DFT results

Formula, System, Method, Remark, Result
amorphous LaO (atomic ratio La:O = 40:60), "nitrogen substituting for oxygen (NO), mean of the individual site values", HSE06, this method missed its lab check; a learned potential made the glass, "vertical charge transition level above the VBM, charge 0 to +1 0.32 eV; energy separation from the vertical 0 → +1 level up to the conduction band edge 4.43 eV; vertical charge transition level above the VBM, charge 0 to -1 3.07 eV; energy separation from the vertical 0 → -1 level up to the conduction band edge 1.69 eV; vertical charge transition level above the VBM, charge -1 to 0 0.99 eV; energy separation from the vertical -1 → 0 level up to the conduction band edge 3.76 eV"
amorphous TiNbScZrOx (Ti:Nb:Sc:Zr = 62:23:10:5), -, r²SCAN+rVV10, a learned potential made the glass, harmonic specific heat at 100 K 0.221 J/g·K; harmonic specific heat at 150 K 0.356 J/g·K; harmonic specific heat at 200 K 0.463 J/g·K; harmonic specific heat at 250 K 0.543 J/g·K; harmonic specific heat at 300 K 0.602 J/g·K; harmonic specific heat at 400 K 0.679 J/g·K